Calculated properties

formula	symmetry	system	method	remark	result	experiment
K2HfH6	P-62m	-	mBEEF	-	calculated largest Eg near the Fermi energy 4.335 eV; calculated energy gap between occupied and unoccupied states 4.335 eV	-
Fe3Pt	Pm-3n, No. 223	neutral Fe vacancy, 32-atom cell	PBEsol	-	electronic density of states near the Fermi level (within about 0.4 eV) 0.865 states/eV per atom; spin polarisation in the vicinity of the Fermi level -45.93 %; total spin magnetic moment of the cell 65.97 μB; maximum spin magnetic moment on a single atom 2.915 μB	-
Ag2GaS3	Cc, No. 9	(010) slab, 17.9 Å film	r2SCAN+D4	-	surface energy 0.6 J/m²	-
cubic SrTiO3	-	Ti-site Gd, 12.5% Gd	HSE06	doubtful	calculated largest Eg near the Fermi energy 2.892 eV	undoped SrTiO3 (Pm-3m): band gap 3.2 eV (298 K)
VIr3In2	P4/mmm	-	r2SCAN	-	calculated bandgap 0.0 eV	-
RbTl2ClBr2	Cm, No. 8	-	r2SCAN+SOC	doubtful: it includes the strain energy of another functional's geometry	heat of formation -1.4 eV/atom	-
Sb3Se4	R-3m, No. 166	2D form, 2 layers	rVV10	-	calculated bandgap 0.0 eV	-
Mg6SeSTe4	Cm, No. 8	-	r2SCAN	-	harmonic average of the effective mass of holes over crystal directions 0.733 m₀; alloy formation enthalpy from the Imm2 parent compounds Mg3STe2 and Mg3SeTe2 0.472 meV atom⁻¹	-
SnGe4S2Te3	R3m, No. 160	(11-20) slab, 8.1 Å film	PET-OMAD-S (machine-learned potential)	-	surface energy 0.3 J/m²	-
HfNiZn11	P-1, No. 2	-	HSE06	-	electronic density of states near the Fermi level (within about 0.4 eV) 0.242 states/eV per atom	-
La2AsSe	I41/amd, No. 141	neutral Se vacancy, 32-atom cell, from the pure elements	SevenNet-l3i5 (machine-learned potential)	-	ΔEf 4.4 eV	-
MgZn5S5Se	R3m, No. 160	neutral S vacancy (site 4 of 5), 36-atom cell, from the pure elements	MACE-MPA-0 (machine-learned potential)	-	ΔEf 4.0 eV	-